Computed values

monoclinic GeK2MgS3Se (Cm, no. 8) | r2SCAN+rVV10 | energy of mixing from K2MgGeSe4 and K2MgGeS4 in the I-42m structure 4.401 meV/atom